Simulation summary

Compound & Space group & System & Method & Result \\
\hline
VCl₃ & - & sheet, cell parameters taken from TiCl₃ & LDA & highest spin magnetic moment among all atomic sites 1.785 μB \\
Cr₃As & Pm3̄n & - & PBEsol & density of states within about 0.2 eV of the Fermi energy 0.794 states/eV per atom \\